First-principles data

Task: estimate the ωB97M-V//ωB97X-D3(BJ) result for the gas-phase reaction Si(OCH3)3(CH2CH2CH3) + SiF(OH)(OSiH3)2 → Si(OCH3)2(CH2CH2CH3)(OSiF(OSiH3)2) + CH3OH (second reactant: a molecular model of a silanol beside a fluoride; surface modeled: silica) (remark: not checked against measurements).
Answer: Δ‡H at 298 K (singlet PES, referenced to separated reactants) 48.6 kJ mol⁻¹

Q: What does r²SCAN-D4//PBE0-D3(BJ) give for the gas-phase reaction TiCp2Cl2 + H2 → TiCpHCl2 + CpH (remark: not checked against measurements)?
A: The one-step barrier height in enthalpy at 298 K with respect to the free reactants is 167.0 kJ mol⁻¹.

Q: What does ωB97M-V//PBE0-D3(BJ) give for the gas-phase reaction GeCl3(NHtBu) → GeCl3(NH2) + Me2C=CH2 (remark: not checked against measurements)?
A: The enthalpy of activation at 298 K (one step) is 266.5 kJ mol⁻¹, the Gibbs free energy of activation at 298 K and 1 bar (one step) is 262 kJ mol⁻¹, the Gibbs free energy of activation at 500 K and 1 bar (one step) is 259 kJ mol⁻¹ and the Gibbs free energy of activation at 700 K and 1 bar (one step) is 256 kJ mol⁻¹.

Task: estimate the ωB97M-V//PBE0-D3(BJ) result for the gas-phase reaction Al(CH3CH(CH3)O)(CH3)2 → Al(CH3)3 + CH3CHO (remark: this method missed its lab check on main-group barriers; the saddle lies below the separated products).
Answer: activation enthalpy at 298 K (one step) 161.5 kJ mol⁻¹

Task: estimate the PBE0-D3(BJ) result for the gas-phase reaction SnMe(NMe2)3 + NH3 → SnMe(NH2)(NMe2)2 + HNMe2 (remark: not checked against measurements; the barrier from the reactants' complex may be much higher).
Answer: one-step barrier height in enthalpy at 298 K with respect to the free reactants 35.7 kJ mol⁻¹ and ΔS_act at 298 K, 1 bar (one step, reactants at infinite separation) -163 J/(mol K)

Task: estimate the ωB97M-V//PBE0-D3(BJ) result for the gas-phase reaction Al(C2H5)2(MeCp) → AlH(C2H5)(MeCp) + C2H4 (remark: this method missed its lab check on main-group barriers).
Answer: activation enthalpy at 298 K (one step) 162.3 kJ mol⁻¹

Task: estimate the ωB97M(2)//PBE0-D3(BJ) result for the gas-phase reaction Al(dmap)(CH3)2 → Al(CH3N(CH3)CH2CH(CH2)O)(CH3) + CH4 (dmap: 1-dimethylamino-2-propoxide) (remark: the same calculation in ωB97M-V missed its lab check on main-group barriers).
Answer: activation enthalpy at 298 K (one step) 282.9 kJ mol⁻¹

Q: What does ωB97M-V give for the gas-phase reaction WOBr4 + NH3 → WOBr3(NH2) + HBr (remark: not checked against measurements; the program warned about an electronic state; the barrier from the reactants' complex may be much higher)?
A: The one-step barrier height in enthalpy at 298 K with respect to the free reactants is 60.9 kJ mol⁻¹, the one-step free-energy barrier at T = 298 K and p = 1 bar, measured from the isolated reactants is 105 kJ mol⁻¹, the one-step free-energy barrier at T = 500 K and p = 1 bar, measured from the isolated reactants is 135 kJ mol⁻¹, the one-step free-energy barrier at T = 700 K and p = 1 bar, measured from the isolated reactants is 166 kJ mol⁻¹ and the ΔS_act at 298 K, 1 bar (one step, reactants at infinite separation) is -147 J/(mol K).